GeRu2O7 (C2/c)
functional: r2SCAN+U
formation energy: -1.1 eV per atom

Mg3NiU2Ru3SbO20 (Cmm2)
functional: r2SCAN
remark: the magnetic order is undecided
magnetic moment: 0.0 μB per atom

Cu2Ge3O8 (C2/m, #12)
functional: r2SCAN+U
calculated least direct gap: 2.08 eV
calculated band gap with spin-orbit coupling: 2.06 eV

Mn2Na2GeO5 (Pnma, #62)
functional: r2SCAN
magnetic moment: 0.0 μB per atom

V11MnN6H2 (Cm, #8), double counting: following, bands: r2scan, kelvin: 600
functional: r2SCAN+DMFT at 600 K, paramagnetic
paramagnet's gap by DMFT: 0.0 eV

V5NbMg10O16 (Cm, #8)
functional: r2SCAN+U
largest atomic moment: 2.13 μB
magnetisation: 0.00 T

ordered W0.5Mo0.5S4 (P1, #1)
functional: the RPA on the rivals' mixture (on r2SCAN's orbitals)
energy above the rivals' mixture by the RPA: 38 meV per atom

Ag2Y2CaO5 (Immm, #71)
functional: PET-MAD, harmonic, on a structure that the potential relaxed and DFT didn't
lowest optical phonon at Γ (negative if imaginary) by a learned potential: 32 cm⁻¹
highest phonon at Γ without the LO shift by a learned potential: 604 cm⁻¹
lowest phonon among the waves that double the cell (negative if imaginary) by a learned potential: -22 cm⁻¹
most imaginary phonon (negative, or 0 if there is none) by a learned potential: -22 cm⁻¹
top of the phonon spectrum by a learned potential: 614 cm⁻¹

VO (P63/mmc), transition: Néel
functional: r2SCAN+U fit to orders
Curie-Weiss temperature by the fit to orders: -2759 K

CoGeNS2 (P6_3/mmc, #194)
functional: r2SCAN+rVV10
volume: 14 Å³ per atom

Os6Fe12ScY5B12 (R-3m, #166)
functional: r2SCAN
shear modulus: 102 GPa
Young's modulus: 259 GPa

Be13C5N2 (I-4m2, #119)
functional: r2SCAN
density: 2.52 g/cm³
energy above competing phases: 52 meV/atom
cohesive energy: 5.32 eV/atom